Calculated properties

Task: estimate the optB88-vdW//rev-vdW-DF2 result for Cu(CH3C(O)CHC(CH2)O)(P(CH3)3) adsorbed on Al/Cu-terminated θ-CuAl2(101) (remark: the same calculation in rev-vdW-DF2 missed its lab check; some starts fell apart, so it may be short-lived).
Answer: formation energy with Cu(s), CH4(g), H2O(g), PH3(g) and H2(g) as reference species 4.07 eV